First-principles data

We ran r²SCAN+rVV10 on the band of the bend of CH bonded to two C and Hf (the 4th highest in wavenumber of 5 such; 2 modes per cell) at the reacting site before the step O-Hf(C5H5)(OH)2* + H2O → O-Hf(OH)3* + CpH (earlier: HfCp(NMe2)3 binds at O-H and loses NMe2 as HNMe2, then H2O replaces the grafted group's NMe2 with OH, releasing HNMe2 (twice)) on hydroxylated (101) face of α-cristobalite SiO2 with 4.9 OH nm⁻² present as single silanols (1.6 nm² cell) (remark: such values missed their lab check in r2SCAN+rVV10) and found that its intensity-weighted ⟨ν̃_harm⟩ is 915 cm^-1 and its harmonic frequency of the deuterated isotopologue (D replacing H) is 743 cm^-1.